First-principles data

PET-OMAD-S (machine-learned potential) run on Pb6S5 (C2/m), -1% (001) biaxial strain finished: energy relative to the unstrained structure = 0.796 meV per atom, mean in-plane stress σ∥ (positive = tensile) = -0.476 GPa
PET-OMAD-S+D3(BJ) (machine-learned potential) run on ordered Cd0.2Mg0.8O (I-4m2), [001]–[100] shear strain: +4.5% finished: energy relative to the unstrained structure = 4.324 meV per atom, shear stress component = 2.466 GPa